DFT (r2SCAN) run on amorphous indium gallium zinc oxide with an atomic ratio of In:Ga:Zn = 2:3:1, Ga atom (bonded to 5 O; 3.10 Å from the defect) at an O vacancy holding two H (charge +2; as one H on metal and a hydroxyl; the missing O was bonded to 1 In and 2 Ga; nearest metals Ga at 1.9 Å, In at 1.9 Å, Ga at 3.1 Å, Ga at 3.2 Å and Ga at 3.6 Å) (remark: such values missed their lab check; a learned potential made the glass; includes a lasting rearrangement of the glass) finished: ⁷¹Ga C_Q = 14.8 MHz, asymmetry parameter of the nuclear quadrupole interaction = 0.56
PBEsol ΔSCF on r2SCAN+rVV10 geometries run on Si0.5Ge0.5(100), with OH on each dimer's Si and H on its Ge, on alternate sides of the row, C atom (in C6H18N3Ti; bonded to 3 H and N; one of 6 alike) of the adsorbed product of the step O-H* + Ti(NMe2)4 → O-Ti(NMe2)3* + HNMe2, coverage 0.82 per nm² (remark: its lab check passed, but had no case like this; one random arrangement of the alloy; the product may have lower forms) finished: C 1s binding energy (referenced to the vacuum level of the adsorbate-free surface, calibrated to one measured line) = 290.06 eV